First-principles data

1. wurtzite aluminium nitride, Sc replacing Al next to Li replacing Al, charge 0, spin 1, about Cs symmetry, nucleus: Al with 4 N at 1.87 to 1.88 Å, 1.88 Å from the atom with the most spin, mean of 2 alike: PBEsol on HSE06 geometries ²⁷Al C_Q 2.61 MHz, spin density integrated over the atom's Voronoi cell -0.001 electrons